Ru(0001) (clean surface), C atom (bonded to H, 2 C and Co; C-C 1.42 to 1.43 Å, C-Co 2.09 Å; one of 5 alike) of intact adsorbed CoCp2, adsorption density 0.99 nm⁻² | r2SCAN on r2SCAN+rVV10 geometries (remark: may be in another magnetic state; a charge-transfer final state, so the main line may lie higher) | atoms-in-molecules (AIM) charge on C with the core vacancy present and its charge counted -1.25 e | increase in the adsorbate's Bader electron population with the core hole (an overestimate of the charge transfer) 0.92
clean (-111)-oriented monoclinic ZrO2 surface, C atom (bonded to H, 2 C and Mg; one of 3 alike) of intact adsorbed MgCp2, adsorption density 0.75 nm⁻² | r2SCAN on r2SCAN+rVV10 geometries (remark: partly dissociated, with a bond stretched by over 18%) | ground-state QTAIM charge of C -0.26 e | atoms-in-molecules (AIM) charge on C with the core vacancy present and its charge counted -1.32 e | increase in the adsorbate's Bader electron population with the core hole (an overestimate of the charge transfer) 0.19 | full span of initial-state C 1s XPS shifts within the set of like atoms (highest − lowest) 0.06 eV